DFT results

MgHgS2 [Cm, no. 8] was studied in r2SCAN, where its conduction-band effective mass equals 0.21 m_0. Eu2ZnO2BrCl [I4mm, no. 107] was studied in r2SCAN, where its conduction-band effective mass equals 0.43 m_0. Rb3Y3PtO8 [R-3m, no. 166] was studied in r2SCAN, where its conduction-band effective mass equals 1.00 m_0. Sr5CaAl2O8F2 [Fmm2, no. 42] was studied in r2SCAN, where its conduction-band effective mass equals 0.44 m_0. Within r²SCAN+rVV10, K4AsBr [I4_1/amd, no. 141] is found to have a conduction-band effective mass of 0.23 m_0. Li4RhNbO6 [C2, no. 5] was studied in r2SCAN, where its conduction-band effective mass equals 4.30 m_0. Within r2SCAN, Ba2(O2)F2 [P2_1/c, no. 14] is found to have a conduction-band effective mass of 1.10 m_0. C7H7ClCoN2O4 [C2/c, no. 15] was studied in r²SCAN+rVV10, where its conduction-band effective mass equals 11.00 m_0. HgB2F6 [C2/c, no. 15] was studied in r²SCAN+rVV10, where its conduction-band effective mass equals 1.10 m_0. Lu5Y11O24 [P1, no. 1] was studied in r2SCAN, where its conduction-band effective mass equals 0.54 m_0. Within r²SCAN+U+rVV10, RbTlFeBr4 [P2_1, no. 4] is found to have a conduction-band effective mass of 22.00 m_0. ZrW4O12 [I4/mmm, no. 139] was studied in r²SCAN+U, where its conduction-band effective mass equals 0.49 m_0. NaCuHf2Se5 [Cmcm, no. 63] was studied in r2SCAN, where its conduction-band effective mass equals 0.66 m_0. Within r²SCAN+rVV10, MgSnGe2Cl8 [P-1] is found to have a conduction-band effective mass of 1.20 m_0. Fe2VSe4 [C2/m, no. 12] was studied in HSE06, where its conduction-band effective mass equals 0.38 m_0. Within r2SCAN, NdAlO3 [R-3c] is found to have a conduction-band effective mass of 0.87 m_0.